| Crystal | Case | Theory | Remark | Result |
|---|---|---|---|---|
| inward diffusion of O at the Si-terminated ZrSi2(021) surface | axes c < a < b, 1.6 O atoms/nm², from its most stable site on the surface to that up to 2.58 Å deep | r²SCAN+rVV10 on rescaled rev-vdW-DF2 geometries | not checked against measurements; a lower route may have been missed | overall activation barrier Ea (not ZPE-corrected) 2.75 eV |
| subsurface N migration toward the (10-11) surface of Ru | N adlayer at 4.5 at./nm² (3 at./cell), only the most weakly held atom starting below the surface, from its energetically preferred site within a depth of 2.15 Å to its preferred surface site | rev-vdW-DF2 | not checked against measurements | overall activation barrier Ea (not ZPE-corrected) 0.01 eV; ΔZPE‡ -0.01 eV; frequency factor at 300 °C 5.8e+12 s⁻¹ |
| inward diffusion of Cl at the Cu(111) surface | 2.0 Cl atoms/nm², from its most stable site on the surface to that 2.15 to 4.3 Å deep | RPBE on rescaled rev-vdW-DF2 geometries | not checked against measurements; a whole plane shifted sideways, so it may depend on the slab's size; the saddle leads to a state with a displaced host atom | overall activation barrier Ea (not ZPE-corrected) 4.68 eV |
| hydroxylated α-Al2O3(0001), with 15.3 bridging OH per nm² | reaction O-H* + Sb(NMe2)3 → O-Sb(NMe2)2* + HNMe2 (first ligand exchange), 1.37 nm² cell | RPBE//r²SCAN+rVV10 | r2SCAN+rVV10 missed its lab check on barriers; includes a rearrangement after desorption | max(Ej − Ei) over all states i and later states j of the reaction path, including the desorbed state 1.56 eV |
| H/Si(110) at a coverage of one H on every top-layer Si atom | etch step (*Si)(*SiH)2SiH + Br(g) → (*Si)(*SiH)2Si• + HBr(g) (Br• taking H), 1.25 nm² slab model | HSE06-D3(BJ)//r²SCAN+rVV10 with a ωB97M-V cluster correction | r2SCAN+rVV10 missed its lab check on barriers; no saddle was found; semilocal DFT tends to lower or remove radicals' barriers | max(E_later − E_earlier) over all pairs of states on the reaction pathway, desorption included 0.16 eV |
| fluorinated β-Ga2O3(010) with 11.6 F/nm² | ligand transfer F* + B(NMe2)3 → NMe2* + BF(NMe2)2, which hands NMe2 to a top Ga atom (originally bonded to 3 F and 2 O), A = 1.37 nm² per surface cell | r²SCAN+rVV10 | this method missed its lab check on barriers; a lower path may exist; a more strongly bound state lies off this path; the surface is metastable, as it has a lower form | largest cumulative energy rise from any state to a later one on the reaction and desorption pathway 0.87 eV |
| O in-diffusion at Si-terminated tetragonal MoSi2(112) | weakest-bound atom of a 9.7 atoms/nm² O adlayer (8 per supercell), from its preferred adsorption site to its preferred subsurface site in the top 2.15 Å, others still adsorbed | r²SCAN+rVV10 on rescaled rev-vdW-DF2 geometries | not checked against measurements; the layer reconstructs the surface, and other reconstructions may be lower; metastable, as a structure with another adatom moved lies lower | overall activation barrier Ea (not ZPE-corrected) 1.52 eV |
| SrO-terminated tetragonal SrTiO3(001), hydroxylated with 3.3 μ2-OH (Sr–OH–Sr) and 3.3 lattice OH nm⁻² | etch step *Sr + *OH + HF(g) + HF(g) → *Sr-F + HF(g) + H2O(g) (HF turning OH into H2O, with a second HF as the proton's relay, with its F going to Sr), A = 1.21 nm² per surface cell | RPBE//r²SCAN+rVV10 | not checked against measurements; a better way to the gas may need less; no saddle was found; other bonds change too; the surface is metastable, as it has a lower form | largest cumulative energy rise from any state to a later one on the reaction and desorption pathway 1.72 eV |
| diffusion of subsurface O toward the Co/Si-terminated CoSi(100) surface | O adlayer at 5.1 at./nm² (4 at./cell), only the most weakly held atom starting below the surface, from its energetically preferred site within a depth of 2.15 Å to its preferred surface site | BEEF-vdW on rescaled rev-vdW-DF2 geometries | not checked against measurements; the saddle leads to a state with another adatom moved | overall activation barrier Ea (not ZPE-corrected) 0.15 eV |
| subsurface B migration toward the (111) surface of Mo | 1.9 B/nm², subsurface (≤ 2.15 Å deep) → surface, most stable site of each | RPBE on rescaled rev-vdW-DF2 geometries | not checked against measurements; a host atom moved far off its site; a whole plane shifted sideways, so it may depend on the slab's size | overall activation barrier Ea (not ZPE-corrected) 1.43 eV |
| diffusion of subsurface H toward the Si/Ti-terminated Ti5Si3(0001) surface | 2.1 H atoms/nm², from the lowest-energy site at a depth of 2.15–4.3 Å to the lowest-energy site within 2.15 Å below the surface | rev-vdW-DF2 | not checked against measurements | overall activation barrier Ea (not ZPE-corrected) 0.40 eV; ΔZPE‡ 0.06 eV; frequency factor at 300 °C 6.9e+12 s⁻¹ |
| wurtzite ZnO(10-10), hydroxylated with 3.0 nm⁻² terminal OH, 3.0 nm⁻² bridging OH and 3.0 nm⁻² H2O | reaction O-H* + SiH(NMe2)3 → O-SiH(NMe2)2* + HNMe2 (first ligand exchange), lateral cell area of 1.34 nm² | HSE06-D3(BJ)//r²SCAN+rVV10 | r2SCAN+rVV10 missed its lab check on barriers; a higher saddle may lie on the way; a lower path may exist; the path ends above the lowest product, and the step's own rise may be far lower | max(Ej − Ei) over all states i and later states j of the reaction path, including the desorbed state 0.59 eV |